* InGaZnO₄ in the amorphous phase, O atom (bonded to 1 In and 3 Zn; 2.83 Å from the defect) at an O vacancy holding one H (charge +1; as H on metal; the missing O was bonded to 3 In; nearest metals In at 2.0 Å, In at 2.1 Å, In at 2.3 Å, Zn at 3.1 Å and In at 3.1 Å): DFT-r2SCAN (remark: such values missed their lab check; a learned potential made the glass) NQCC C_Q for ¹⁷O -1.24 MHz, ηQ 0.43